{"formula": "scandium palladium boride Sc2Pd6B", "sg": "R-3m, rhombohedral", "xc": "r²SCAN", "scandium 3d occupation number per atom": 1.6, "Sc 3d-band center vs. EF (occupied states) [eV]": -3.42, "palladium 4d occupation number per atom": 9.3, "Pd 4d-band center vs. EF (occupied states) [eV]": -3.95, "boron 2p occupation number per atom": 2.5, "B 2p-band center vs. EF (occupied states) [eV]": -5.20}